Simulation summary

compound	space group	system	theory	result	experiment
HgCd₂Te₃	Cc, No. 9	(010) surface	r²SCAN	ionization potential 5.41 eV	-
Te₂O₅ (ditellurium pentoxide)	P2₁, No. 4	-	r2SCAN+rVV10	max. principal κL (300 K, BTE, r2SCAN) 9.81 W/mK	-
Ag₃SbO₄	P4₁22, No. 91	-	HSE	magnetization M 0.00 μB/atom	-
GeTe	Pnma	-	r2SCAN+rVV10	formation energy -0.01 eV atom⁻¹	GeTe (R3m): formation enthalpy -32.64 kJ/mol (298 K)
Ag₂HgGeTeS₃	Cm, No. 8	(001) surface	r²SCAN	surface formation energy 0.28 J/m2	-
K₂Ca₂Ge₂O₇	P3̄1m, No. 162	-	r²SCAN	magnetization M 0.00 μB/atom	-
Mg2C	Fm-3m	-	Boltzmann equation in r2SCAN	relative coherence contribution to the lattice thermal conductivity at 300 K (BTE, r2SCAN) 3.00 %; κph anisotropy ratio (max/min, 300 K, r2SCAN-BTE) 1.00; lowest directional κL at 300 K (r2SCAN, phonon BTE) 30.70 W/mK; average relative linewidth ⟨Γ/ω⟩ at 300 K from the r2SCAN phonon Boltzmann equation 2.70 %; average lattice thermal conductivity at 300 K (r2SCAN) 30.7 W/mK	-
Bi₄As₃S	Pm, No. 6	-	r²SCAN	mean interband contribution to Im ε between 800 and 2500 nm 39.1; volume-normalized absorption cross-section of a small spherical particle in water, averaged over λ = 700–1350 nm 2.5 μm² per μm³; volume-normalized absorption cross-section of a small spherical particle in water, averaged over λ = 400–700 nm 6.6 μm² per μm³	-
NbMo₄	C2/m, No. 12	(310) surface	r²SCAN	work function Φ 4.27 eV	-
Zn₂SeS	P4̄m2, No. 115	-	Boltzmann equation in r2SCAN	relative coherence contribution to the lattice thermal conductivity at 300 K (BTE, r2SCAN) 0.40 %; κph anisotropy ratio (max/min, 300 K, r2SCAN-BTE) 1.13; lowest directional κL at 300 K (r2SCAN, phonon BTE) 17.62 W/mK; average relative linewidth ⟨Γ/ω⟩ at 300 K from the r2SCAN phonon Boltzmann equation 1.36 %; average lattice thermal conductivity at 300 K (r2SCAN) 19.2 W/mK	-
Bi₂Ge₂O₇	C2/m, No. 12	-	a calculation of effective masses (r2SCAN on HSE06's structure, without spin-orbit coupling)	electron DOS mass 0.61 mₑ; density of states effective mass of holes mdh 2.32 mₑ; avg. mh* 1.29 mₑ; smallest vertical gap to the next band up among states near the conduction band edge 1.86 eV; electron effective mass in the lightest direction 0.46 mₑ; heaviest principal electron mass 1.00 mₑ	-
orthorhombic zinc germanium nitride	-	-	HSE	calculated minimum vertical gap between the valence and conduction bands 3.25 eV; calculated fundamental gap including spin–orbit effects 3.25 eV	band gap 3.3 eV (approximate value), band gap 3.3 eV (orthorhombic, direct)